* AgCo [P21/m, monoclinic]: r2SCAN lowest optical-branch frequency at the BZ center (negative for an imaginary mode) 80.62 cm^-1
* C18H10Te4 [P-1, triclinic]: rVV10 lowest optical-branch frequency at the BZ center (negative for an imaginary mode) 26.47 cm^-1
* P3SbSe6 [P21/m, monoclinic]: PET-OMat-S+D3(BJ) (machine-learned potential) lowest optical-branch frequency at the BZ center (negative for an imaginary mode) 21.15 cm^-1
* In4NP2Sb [Pmm2, orthorhombic]: PBEsol lowest optical-branch frequency at the BZ center (negative for an imaginary mode) 38.40 cm^-1
* CoNi4Pd [C2/m, monoclinic]: PBEsol lowest optical-branch frequency at the BZ center (negative for an imaginary mode) 124.0 cm^-1
* AgCu2Sc4Zn [R-3m, rhombohedral]: PET-MAD-S 1.6 (machine-learned potential) lowest optical-branch frequency at the BZ center (negative for an imaginary mode) 76.81 cm^-1
* RbHg2ScTe4 [I222]: PBEsol lowest optical-branch frequency at the BZ center (negative for an imaginary mode) 19.69 cm^-1
* Fe2PtAlC [P4/mmm]: LDA (remark: doubtful) lowest optical-branch frequency at the BZ center (negative for an imaginary mode) 60.19 cm^-1
* C2H6IP [Pbca, orthorhombic]: rVV10 lowest optical-branch frequency at the BZ center (negative for an imaginary mode) 15.95 cm^-1
* GeSiSn2 [P-6m2, hexagonal]: PET-OMAD-S (machine-learned potential) lowest optical-branch frequency at the BZ center (negative for an imaginary mode) 31.51 cm^-1
* Sc2YAlN4 [Cm]: PET-OMAD-S+D3(BJ) (machine-learned potential) lowest optical-branch frequency at the BZ center (negative for an imaginary mode) 187.3 cm^-1
* Br4C6F8N2O6 [P-1, triclinic]: rVV10 lowest optical-branch frequency at the BZ center (negative for an imaginary mode) 13.64 cm^-1